Computed values

1. 4H-silicon carbide, F at an interstitial site complexed with a Ga-for-Si substitution (Fᵢ–Ga_Si), 4H polytype, 0 charge state, Si site with 4 C neighbors at 1.89–1.90 Å: DFT (r2SCAN) (remark: such values missed their lab check) initial-state C 1s binding-energy shift from the perfect crystal (mean over 2 atoms 2.1 Å from the defect's centre) -0.54 eV, initial-state C 1s binding-energy shift from the perfect crystal (one atom 2.2 Å from the defect's centre) 1.77 eV, initial-state C 1s binding-energy shift from the perfect crystal (one atom 2.4 Å from the defect's centre) -0.25 eV, initial-state Si 2p binding-energy shift from the perfect crystal (mean over 2 atoms 2.8 Å from the defect's centre) -0.08 eV, initial-state Si 2p binding-energy shift from the perfect crystal (mean over 2 atoms 3.1 Å from the defect's centre) 0.03 eV, initial-state Si 2p binding-energy shift from the perfect crystal (one atom 3.2 Å from the defect's centre) 0.08 eV
2. GaN (0001) bearing three Cl atoms for each four Ga atoms of the top layer, one impact of a neutral 15 eV Ar atom, θ_i = 0°, aim point 0.1 Å off the centre of the largest gap between the top atoms, impact parameters 0.89 Å to Ga (0.1 Å below the top) and 0.96 Å to N (0.7 Å below the top), T = 0 K, depth zero at the host's topmost atom and positive inward: r2SCAN molecular dynamics (remark: one trajectory, not a mean) gain in potential energy (at 244.3 fs) 5.70 eV
3. a bilayer of GaSe-type GaInSe2 (Se-Ga-In-Se from the bottom) on GaSe-type GaInSe2 (Se-In-Ga-Se from the bottom) with its upper layer shifted 1/6 of the cell's long diagonal from AbbA AccA stacking, sites lettered from the bottom, anions in capitals, AbbA BaaB is at 1/3: r2SCAN+rVV10 (remark: not checked against measurements) energy relative to AbbA BaaB stacking 48.40 meV per unit cell, interlayer spacing between the facing atomic planes 3.649 Å
4. OH-terminated a-Ta₂O₅ with 0.8 HCl/nm² adsorbed (rearranged structure), removal of one surface atom as H2O(g), 1.27 nm² supercell: HSE06//r2SCAN+rVV10 (remark: not checked against measurements; an upper bound; one patch of a glass that a learned potential made; the starting surface has a lower form) removal energy (at the easiest site found, with any ligands taken from the surface) 1.10 eV
5. amorphous Ga-Zn-O with Ga:Zn = 1:2, O atom (bonded to 1 Ga and 3 Zn; 2.93 Å from the defect) at an O vacancy holding one H (charge -1; as H on metal; the missing O was bonded to 1 Ga and 2 Zn; nearest metals Zn at 1.4 Å, Ga at 1.6 Å, Zn at 2.3 Å, Zn at 3.2 Å and Zn at 3.3 Å): DFT (r2SCAN) (remark: not checked against measurements; a learned potential made the glass; metals trap two of the electrons, and in HSE06 such forms are almost never as stable as charge +1; without the cell's charged background, about 0.2 eV higher per unit of positive charge; with the core hole its sign may differ) initial-state O 1s binding-energy shift (relative to its element's mean in the defect-free film) 0.20 eV, initial-state O 1s binding-energy shift (relative to the same atom without the defect) -0.09 eV
6. clean rutile SnO₂(110) surface, etch step CH2F2(g) → CH2F (on 1 O and 1 Sn) + F (on 1 Sn) (CH2F2 breaking its C-F bond), cell area 1.29 nm²: rev-vdW-DF2//r2SCAN+rVV10 (remark: not checked against measurements; sensitive to the slab's thickness) activation barrier (from the adsorbed state) 1.04 eV, transition-state energy (relative to the separated reactants) 0.32 eV, reverse barrier 2.36 eV
7. cyclo[CH2CH2CHCHCH2CHCHCH] adsorbed on Ir(100): rev-vdW-DF2 net Bader charge on the adsorbate -0.11 e, work function change on adsorption (one adsorbate per 1.19 nm²) -1.12 eV, highest harmonic wavenumber of the adsorbate 2991 cm-1
8. gallium phosphide, O-for-P substitution complexed with a N-for-P substitution (O_P–N_P), charge 0, spin 1/2, about Cs symmetry, nucleus: Ga with 1 N at 2.02 Å and 3 P at 2.38 to 2.40 Å, 3.35 Å from the atom with the most spin: PBEsol on HSE06 geometries net spin on the atom (in its Voronoi cell) 0.018 electrons